First-principles data

hexagonal tungsten mononitride (0001) on top of face-centered cubic aluminum(111)
functional: r²SCAN+rVV10
ideal work of separation: 5.25 J m⁻²
minimum distance across the interface d_min: 2.75 Å
ΔΦ (WN relative to Al): 1.25 eV

cubic barium oxide (100) on top of cubic potassium chloride (100)
functional: r²SCAN+rVV10
ideal work of separation: 0.247 J m⁻²
minimum distance across the interface d_min: 3.27 Å
interface dipole potential step ΔV: 0.107 eV

cubic strontium fluoride (111) on top of hexagonal yttrium fluorosulfide (0001)
functional: r²SCAN+rVV10
ideal work of separation: 0.992 J m⁻²
minimum distance across the interface d_min: 2.21 Å
interface dipole potential step ΔV: -1.16 eV

cubic sodium chloride (100) on top of orthorhombic zinc monoantimonide (100)
functional: r²SCAN+rVV10
ideal work of separation: 0.189 J m⁻²
minimum distance across the interface d_min: 3.22 Å
interface dipole potential step ΔV: -0.126 eV

I41/a CaMoO4(001) on P21/c TaON(100)
functional: r²SCAN+rVV10
ideal work of separation: 1.73 J m⁻²
minimum distance across the interface d_min: 2.19 Å
interface dipole potential step ΔV: -1.35 eV

Fm-3m CdF2(111) on Pa-3 MgSe2(110), fit 2
functional: r²SCAN+rVV10
ideal work of separation: 0.962 J m⁻²
minimum distance across the interface d_min: 1.88 Å
interface dipole potential step ΔV: -0.593 eV

face-centered cubic platinum(111) on top of cubic gallium antimonide (111)A, coincidence cell 3
functional: r²SCAN+rVV10
remark: this method failed a lab check: work of separation
ideal work of separation: 2.81 J m⁻²

P63mc BeO(10-10) on Fm-3m SrSe(100)
functional: r²SCAN+rVV10
ideal work of separation: 1.14 J m⁻²
minimum distance across the interface d_min: 2.43 Å
interface dipole potential step ΔV: 0.911 eV